Computed values

## HfO2 in Pca21, F on O's site next to Ti on Hf's site, charge +2, spin 1/2, on the O site with 3 Hf at a mean 2.10 Å, about C1 symmetry
DD-PBE0 on HSE06 geometries results
remark: the electron may be partly the host's own
net spin on all the F atoms: 0.00 electrons
net spin on all the Hf atoms: -0.02 electrons
net spin on all the O atoms: 1.05 electrons
net spin on all the Ti atoms: -0.04 electrons

## w-aluminium nitride, beryllium on the aluminum site paired with silicon on the aluminum site (Be_{Al}–Si_{Al}), charge +1, spin 1/2, about Cs symmetry, nucleus: Al with 4 N at 1.87 to 1.90 Å, 1.89 Å from the atom with the most spin, mean of 2 alike
r²SCAN on HSE06 geometries results
remark: the isotropic part lacks core polarization
isotropic ²⁷Al hyperfine coupling a: -27.2 MHz
axial ²⁷Al hyperfine coupling b (A∥ = a + 2b): 0.74 MHz

## As vacancy near the interface of Al₂O₃ on As-terminated GaAs(001), 6.5 Å into the GaAs from interface 1, the upper As-terminated (001) face of GaAs against Al2O3, at a site bonded to 4 Ga
TASK results
remark: one site in one model; a metastable level in HSE06; the defect moves or rebonds away from this site; not converged with the cell's size; the same calculation in HSE06 missed its lab check
transition level above valence band of GaAs (-1/-2): 0.70 eV
transition level above valence band of GaAs (-2/-3): 0.46 eV

## bare Mo(110), band of the twist of NH2 bonded to two Mo (mixed with the rock of NH2 bonded to two Mo; wag of NH2 bonded to two Mo; the lower in wavenumber of 2 such; one mode per cell) at the reacting site after the step N2H4 → NH2* + NH2* (N2H4 dissociates at its N-N bond), 1.1 nm² cell
rev-vdW-DF2 results
remark: not checked against measurements; the product may have lower forms
infrared intensity (per cell, field normal to the surface): 0.0 km/mol